r2SCAN run on LiPdSi (#194), (10-13) face finished: surface energy = 0.84 J/m²